Ru(0001) (clean surface), reaction RuCpEt(CO)2 → Ru(C5H5)Et(CO)* + CO* (RuCpEt(CO)2 = dicarbonyl(cyclopentadienyl)(ethyl)ruthenium), 1.01 nm² of surface per supercell by optB88-vdW//r2SCAN+rVV10 (remark: not checked against measurements) => E(adsorbed products) − E(separated reactants), with the surface annealed -3.24 eV
the reaction BH3* → BH2* + H* on Mo(110) precovered with 10.7 O per nm², 1.12 nm² cell by rev-vdW-DF2 (remark: not checked against measurements; the layer rearranges into a higher form than its reference, and a lower one may exist; the layer rearranges into a lower form than its reference; the layer has a lower arrangement that the search missed) => energy of reaction with all species adsorbed separately -0.34 eV